DFT results

ordered NbAs<sub>0.5</sub>P<sub>0.5</sub> (010) (space group Imm2), 6.8 Å thick | optB88-vdW | work function: 4.84 eV
InAlSbBi (space group R3m), neutral Sb vacancy, 28-atom cell | DFT (PBE) | mean outward shift of the defect site's first shell of neighbours: -0.291 Å | largest shift of a host atom: 0.595 Å
AuScO<sub>2</sub> (space group R-3m), tin at the scandium position, 1/7 substitution | DFT (PBEsol) | substitution energy: 6.42 eV
B<sub>2</sub>NP, (11-20) slab, slab thickness of about 7 Å, surface indexed in the ordered cell | r2SCAN+D4 | ionization energy: 5.15 eV